Computed values

Crystal  Symmetry  System  Method  Remark  Result  expt.
Al₄BAs₃Sb₂  #8  -  DFT-r2SCAN  -  ⟨d⟩ from the Al site to its 4 NNs 2.520 Å  -
α-TiPt  -  shear strain of +3.38% between the [100] and [010] directions  DFT-PBEsol  without LO-TO splitting  highest-frequency Γ mode without LO–TO splitting 259 cm^-1  -
FeZnSn₂O₆  #146  -  TASK  doubtful: the cell's symmetry or starting geometry may have kept it from a lower structure  density of electronic states g(E) within roughly 0.2 eV on either side of the Fermi level 0.456 states/eV per atom; spin polarization near the Fermi level -94.78 %  -
CaCO3  Imm2  -  DFT-PBEsol  -  computed lowest direct bandgap 5.066 eV  -
Sr2PtZn  Amm2  -  DFT-r2SCAN  -  density of electronic states g(E) within roughly 0.2 eV on either side of the Fermi level 0.522 states/eV per atom; avg. Fermi velocity vF 4.963 10⁵ m/s; ħω_p (directional average) 3.750 eV; (ρλ)_avg over directions 20.95 10⁻¹⁶ Ω m²; structural energy difference relative to the R3m form 16.49 meV atom⁻¹  -
RaGaO6I  P312  -  DFT-r2SCAN  doubtful: two programs disagree under PBEsol  birefringence (ne − no) -0.079  -
Ti₆C  #65  -  DFT-PBEsol  -  E_form -0.23 eV per atom  -
PbWO₄  #63  -  DFT-r2SCAN  -  crystallographic density Dx 9.053 g cm⁻³; average distance from each atom to its closest neighbor 1.995 Å; a-axis lattice constant 3.878 Å; unit cell dimension b 14.81 Å; c 5.813 Å; shortest distance between tungsten and a neighbouring atom 1.873 Å  PbWO4 (stolzite, I41/a): density 8.4 g/cm³ (calculated from X-ray cell)